Calculated properties

r2SCAN+rVV10 gives tricarbonyl(trimethylenemethane)ruthenium adsorbed on a full inhibitor layer of pinacolborane (bound by HBpin + H* → BC6H12O2* + H2; 1.7 per nm²) on a-Si₃N₄ slab terminated by NH₂ (4.3 nm⁻²) and NH (4.3 nm⁻²) (1.16 nm² surface unit cell) (remark: one patch of a glass that a learned potential made; the slab has a lower form) a shortest oxygen–hydrogen distance, from the molecule to the surface of 2.32 Å, an elevation of the precursor's Ru above the highest non-hydrogen atom of the undisturbed layer of 0.2 Å and a net molecular charge in the adsorbed state (Bader partitioning) of -0.01 e. r2SCAN+rVV10 predicts that Si(NCO)4 adsorbed on methyl-terminated amorphous SiO₂ with residual OH (2.8 Si-CH₃ and 1.4 OH per nm²), a model of SiOCH (1.45 nm² surface unit cell) (remark: one patch of a glass that a learned potential made; the slab may have a lower form) has a shortest oxygen–hydrogen distance, from the molecule to the surface of 2.24 Å and a net molecular charge in the adsorbed state (Bader partitioning) of -0.02 e.